Simulation summary

Crystal	Symmetry	System	Theory	Remark	Static relative permittivity
PbBaTe<sub>2</sub>	R-3m	-	DFT (PBEsol)	-	26.0
Mg<sub>3</sub>S<sub>2</sub>Se	Immm	-	r2SCAN+D3(BJ)	-	14.9
CdSr<sub>2</sub>O<sub>3</sub>	Immm	on the lattice of Ca2CdO3	DFT (r2SCAN)	-	12.5
CaSn2Se3	Immm	-	DFT (PBEsol)	doubtful: two programs disagree under PBEsol	95.5
SrCdO₂	R3̄m, no. 166	-	DFT (PBEsol)	-	17.8
Hg<sub>2</sub>ZnPbS<sub>4</sub>	I-42m	-	DFT (PBEsol)	doubtful	16.5
MgSiSb<sub>2</sub>	Pna2<sub>1</sub>	-	DFT (PBEsol)	doubtful	14.3
RbSc2F7	Cmmm	-	r2SCAN+D3(BJ)-ATM	-	8.4
Zn<sub>2</sub>SnTl<sub>2</sub>Te<sub>4</sub>	C2/m	-	DFT (PBEsol)	doubtful	39.7
Zn<sub>2</sub>MgBeS<sub>4</sub>	P-42m	-0.5% biaxial strain in the (100) plane	DFT (PBEsol)	-	8.2
NiPtTi<sub>2</sub>Ge<sub>2</sub>	R3m	-1% uniaxial strain along [0001]	DFT (PBEsol)	doubtful	26.4
Na2Mg2AsSb	P4mm	-	DFT (PBEsol)	doubtful	18.8
ordered RbLiTe<sub>0.5</sub>Se<sub>0.5</sub>	Imma	+2% uniaxial strain along [001], other dimensions held	DFT (r2SCAN)	-	8.7
SrZrSeO6	P312	-	DFT (PBEsol)	-	14.5
Si<sub>2</sub>CN<sub>4</sub>	Aea2	+0.75% shear strain between [001] and [100]	DFT (PBEsol)	-	6.6
InSrNaF<sub>6</sub>	P312	-	DFT (r2SCAN)	-	6.4